Computed values

cadmium selenide (CdSe) [Cmc2₁, No. 36] / PET-OMAD-S (machine-learned potential) / B_0 51 GPa; vs lab value: CdSe (P63mc): bulk modulus = 53 GPa
AgMnCdAlO₄ [I4̄, No. 82] / GGA-PBEsol / B_0 121 GPa
SrCa₂TeO₆ [R3̄, No. 148] / MACE-MPA-0+D3(BJ) (machine-learned potential) / B_0 106 GPa
Cu2SnSeTe2 [Cmc21], on the lattice of Cu2GeSeTe2 / r²SCAN / average distance from each atom to its closest neighbor 2.445 Å / average of the 4 shortest interatomic distances from the Sn site 2.673 Å
indium niobium oxide (InNbO₄) [I4̄m2, No. 119] / HSE / calculated lowest direct bandgap 3.873 eV
lead magnesium selenide (Pb₂MgSe₃) [P3̄m1, No. 164] / LDA / volume 25 Å^3/atom
LiBC4N4 [P-43m] / PET-OMat-S (machine-learned potential) / formation enthalpy -0.1 eV per atom
NaICl₂ [P6₃/mmc, No. 194] / optB88-vdW / hole effective mass (harmonic mean over directions) 1.252 mₑ
barium copper silver oxide (Ba₂CuAg₃O₄) [C2/m, No. 12] / GGA-PBEsol / hole effective mass (harmonic mean over directions) 0.701 mₑ / Hill shear modulus 20.74 GPa / E_VRH 56.54 GPa / highest Γ-point phonon frequency of the simulation cell 601.4 cm^-1 / enthalpy of mixing ΔH_mix from the I41/amd end members BaCu₂O₂ and BaAg₂O₂ -2.989 meV/atom / isotropic Poisson ratio (VRH) 0.363
hafnium germanide (HfGe) [Fm3̄m, No. 225] / r²SCAN / formation enthalpy -0.7 eV per atom
Ca4YScSe6 [C2/m] / r²SCAN / formation enthalpy -2.2 eV per atom
lanthanum nickel arsenide (LaNi₂As₂) [P3̄m1, No. 164], at the lattice parameters of SrNi₂As₂ / HSE / electronic density of states near the Fermi level (within about 0.2 eV) 0.468 states/eV per atom
CsBrF₆ [R3̄m, No. 166], under biaxial strain of +0.75% in the (112̄0) plane / r²SCAN+D4 / calculated lowest direct bandgap 4.236 eV
zirconium titanium silicide (ZrTiSi) [P6̄2m, No. 189] / r²SCAN / electronic density of states near the Fermi level (within about 0.2 eV) 0.580 states/eV per atom
ScFe intermetallic [Pm3̄m, No. 221] / MS0 (remark: doubtful) / volume 15 Å^3/atom
Al3PSb2 [I-4m2] / r²SCANh / calculated lowest direct bandgap 1.633 eV
ordered Ba₀.₂₅Sr₀.₅Ca₀.₂₅O [Cmmm, No. 65], ε_biax = -2.4% in the (001) plane, all other strains zero / PET-OMat-S (machine-learned potential) / strain energy per atom 13.72 meV/atom / average in-plane stress (σ_xx + σ_yy)/2 (tensile > 0) -5.381 GPa
InSiTe3 [P-31m] / rVV10 / volume 32 Å^3/atom
Sc₂AgSn intermetallic [Fm3̄m, No. 225] / rev-vdW-DF2 / frequency of the lowest Γ-point optical mode (negative values denote imaginary frequencies) 86.03 cm^-1
Ba2AlTaO6 [Fm-3m], at 15 GPa / GGA-PBEsol / volume 12 Å^3/atom
ordered AlP₀.₅As₀.₃₇₅Sb₀.₁₂₅ [P3m1, No. 156] / r²SCAN+rVV10 / hole effective mass (harmonic mean over directions) 0.291 mₑ
RbAlO2 [I-42d] / HSEsol / calculated VBM–CBM gap 5.7 eV
Zr₂WGe₂Si₄ [C222, No. 21] / PET-MAD-S 1.6 (machine-learned potential) / formation enthalpy -0.3 eV per atom
Rb₂K₂BeAsP [R3m, No. 160], -3% [112̄0] uniaxial strain, lateral dimensions fixed / GGA-PBEsol / strain energy per atom 3.024 meV/atom / uniaxial stress (+ tensile, − compressive) -0.962 GPa